{"formula": "tetragonal YNbPd", "sg": "I4mm", "case": "(110) surface, 6.8 Å film", "xc": "DFT (PBEsol)", "density of states within about 0.2 eV of the Fermi level [states/eV per atom]": 0.925}